Simulation summary

We ran r2SCAN on LiCu2P2 (I4/mmm) and found that its Cu 3d projected DOS at the Fermi level (states/eV per Cu atom) is 0.11 and its P 3p projected DOS at the Fermi level (states/eV per P atom) is 0.28.

We ran HSE06 on tetragonal Sr2Pb2EuCu3O8 (P4/mmm) and found that its computed bandgap energy is 1.96 eV.

When monoclinic Fe5Pd2Pt5 (C2/m) is calculated with r2SCAN, the size of the spin moment per palladium atom with spin-orbit interaction included is 0.22 μB, the size of the spin moment per platinum atom with spin-orbit interaction included is 0.40 μB and the total spin moment (SOC included) is 18.23 μB per formula unit.

We ran r2SCAN on Ag2PtF8 (C2/m) and found that its ratio of bulk to shear moduli (K/G) is 3.41, its longitudinal elastic wave velocity (vl) is 3.18 km s⁻¹, its shear sound velocity is 1.46 km s⁻¹, its average elastic wave velocity vm is 1.64 km s⁻¹, its Debye temperature is 205 K and its κph,min is 0.59 W m-1 K-1.